| crystal | symmetry | functional | result |
|---|---|---|---|
| Y20Al19B18 | P321, #150 | r²SCAN | enthalpy of formation -0.53 eV per atom |
| MgRh2Tl | Fm-3m, #225 | phonons alone in PBEsol, at 300 K | electron mean free path at 300 K 26.8 nm |
| HfBe4Zn | P-6m2, #187 | PBE, from the Fermi surface | mean plasma energy ħω_p 3.37 eV |
| NbOBrF | C2, #5 | HSE06 | computed direct band gap 1.62 eV |